With HSE06+D3(BJ), we obtain for rhombohedral NaBa₃BiO₆ (R-3c) a computed VBM–CBM gap of 3.61 eV.
Calculations on cubic ScGa(110) (Pm-3m) (d_slab = 14.2 Å) with r2SCAN yield a computed VBM–CBM gap of 0.00 eV.